Calculated properties

According to PBEsol, the (110) surface of RuCoSi4 [C2/m] (7.1 Å film) has a surface energy per unit area of 2.02 J/m^2.
At the PBEsol level, the (010) surface of BaSrCuO3 [Imm2] (4.0 Å film) shows a surface energy per unit area of 0.80 J/m^2.